Computed values

r2SCAN run on YScAu2Ga2 (space group P-3m1) finished: lattice constant a = 4.431 Å, lattice constant c = 6.901 Å, density = 9.443 g/cm³, mean distance to the nearest neighbour = 2.732 Å, shortest distance between two atoms = 2.558 Å
MGGAC run on Ba2SnBi2(100) (space group P4/mbm), 21.0 Å thin film (remark: doubtful) finished: density of states within about 0.2 eV of the Fermi level = 0.338 states/eV per atom
HSE06 run on CoNi4(001) (space group I4/m), 6.9 Å thin film (remark: doubtful: the cells may be in different spin or electronic states, so their differences needn't come from the stated change) finished: work function = 4.20 eV
PBEsol run on GeSiO4 (space group Pc), (010) surface, 7.1 Å film finished: surface energy = 1.52 J/m²
PBEsol run on TiTa2Mo3(110) (space group P4/mmm), 9.0 Å thin film finished: surface energy = 2.71 J/m²
SCAN+rVV10 run on NiAu2CuSn2 (space group Immm) finished: density of states within about 0.2 eV of the Fermi level = 0.414 states/eV per atom
mTASK run on MgZrAl (space group P-62m) finished: density of states within about 0.2 eV of the Fermi level = 0.437 states/eV per atom
r2SCAN run on Y2Ir3NiAl4 (space group P-4m2), neutral Ni antisite on the Y site (Ni_Y), 30-atom supercell finished: density of states within about 0.4 eV of the Fermi level = 0.491 states/eV per atom
r2SCAN run on WRu4Al3(100) (space group I4/mmm), 10.6 Å thin film finished: density of states within about 0.2 eV of the Fermi level = 0.510 states/eV per atom
HSEsol run on Ag4CuAl3 (space group P2/m), (110) surface, 4.9 Å film finished: work function = 4.50 eV
LDA run on rock-salt tantalum carbide(001), 4.4 Å thin film finished: density of states within about 0.2 eV of the Fermi level = 0.369 states/eV per atom
optB88-vdW run on spinel MgV2O4 (space group Fd-3m), Hf substituting for Mg, 1 in 4 (remark: not the ground state) finished: density of states within about 0.4 eV of the Fermi level = 0.539 states/eV per atom, spin polarisation near the Fermi level = 85.39 %, net spin moment of the cell = 17.81 μB, largest spin moment on one atom = 2.074 μB
HSEsol+SOC run on Ti2NbRh3(110) (space group P4/mmm), 4.1 Å thin film finished: work function = 4.25 eV
PBEsol run on Cr16Si2Al9 (space group Imm2), middle one of the dopant pairs finished: density of states within about 0.4 eV of the Fermi level = 0.783 states/eV per atom, interaction energy of the pair (negative for attraction) = -0.176 eV
HISS run on CaYO2Cl (space group C2/m), (010) surface, 3.9 Å film finished: calculated smallest direct gap = 5.552 eV
PBEsol run on Mg2ZnO3 (space group P2/m) finished: volume = 9.5 Å³ per atom
r2SCAN run on Ta3MoSi2C6 (space group P3m1), N substituting for C (site 5 of 6), 1 in 24 finished: density of states within about 0.4 eV of the Fermi level = 0.370 states/eV per atom
rev-vdW-DF2 run on orthorhombic palladium disulfide (space group Pbca), nanosheet, 1L finished: energy of formation = -0.26 eV per atom
r2SCAN+D3(BJ)-ATM run on Ag2CdSiSSe3 (space group Cm) finished: energy of formation = -0.47 eV per atom
r2SCAN run on Au2ZnGa2(0001) (space group P-3m1), 5.3 Å thin film finished: mean distance to the nearest neighbour = 2.622 Å, distance between the film's outermost nuclei = 3.210 Å, shortest distance between two atoms = 2.568 Å
SCAN+rVV10 run on MgZn5S5Se (space group R3m), neutral interstitial Zn (Zn_i), supercell size: 36 atoms, reference: pure elements (remark: doubtful: it includes the strain energy of another functional's geometry) finished: defect formation energy = 2.62 eV
HSE06 run on La2Rh3Al (space group R-3m), neutral Al-on-Rh antisite, 24-atom cell finished: density of states within about 0.4 eV of the Fermi level = 0.418 states/eV per atom
r2SCAN run on Pt2B (space group P63/mmc), Co substituting for Pt, 1 in 16 (remark: doubtful) finished: net spin moment of the cell = 1.759 μB
LDA run on Ti3AlC (space group Cmcm), N substituting for C, 1 in 6 finished: density of states within about 0.4 eV of the Fermi level = 0.713 states/eV per atom